Computed values

Calculations on a Co atom (in C5H5Co; bonded to 5 C, and to 3 Pt of the surface) of the adsorbed product of the step Co(C5H5)(CO)* → Co(C5H5)* + CO* (earlier: CoCp(CO)2 dissociates at its bond to CO) on bare Pt(111) slab (surface concentration Γ = 0.94 nm⁻²) with r2SCAN+rVV10 (remark: the program warned about the relaxation's electronic state; the product may have lower forms) yield a distance from Co to its nearest bonded C neighbour of 2.04 angstrom, a longest Co–C bond of 2.05 angstrom, a length of the shortest bond from cobalt to surface platinum of 2.42 angstrom, a d_max(Co–Pt) to the surface of 2.54 angstrom and a height h above the top non-H atom of the adsorbate-free slab of 1.9 angstrom.